Calculated properties

At the r2SCAN+rVV10 level, YZrBi in P4/nmm shows a principal EFG component Vzz at the Y site of -4.47 ×10²¹ V/m², an Y-site field-gradient asymmetry parameter of 0.00, a principal EFG component Vzz at the Zr site of 3.15 ×10²¹ V/m², a Zr-site field-gradient asymmetry parameter of 0.00, a magnitude of e²qQ/h at the Zr site of 13.4 MHz and a highest-frequency Zr NQR line of 4.02 MHz. According to r2SCAN, rhombohedral Na₃Tl₃CoO₈ in R-3m, no. 166 has a principal EFG component Vzz at the Co site of 12.7 ×10²¹ V/m², a Co-site field-gradient asymmetry parameter of 0.00, a magnitude of e²qQ/h at the Co site of 129 MHz and a highest-frequency Co NQR line of 27.6 MHz.